First-principles data

compound & symmetry & case & theory & remark & result \\
\hline
TiMoS2Te2 & P-6m2 & +1.5% biaxial strain in the (0001) plane & PBE+D3(BJ) & - & DOS within ~0.2 eV of E$_F$ 0.627 states/eV per atom; spin polarization ratio near the Fermi energy 36.89 %; maximum atom-resolved spin moment 0.211 μB; strain energy E$_s$ 4.123 meV atom⁻¹; mean in-plane stress (negative in compression) 2.225 GPa \\
Li$_2$Co$_3$NbO$_8$ & R$\bar{3}$m & -3% uniaxial strain along [1-100] & GGA-PBE & - & mean strain normal to the load axis 0.914 % \\
TiCoNi$_2$Al$_4$ & Pm & on the lattice of TiCoNi2Si4 & revPBE & - & DOS within ~0.2 eV of E$_F$ 0.564 states/eV per atom \\
hexagonal diamond Sn & P63/mmc & - & r²SCAN & doubtful & DOS within ~0.2 eV of E$_F$ 0.024 states/eV per atom \\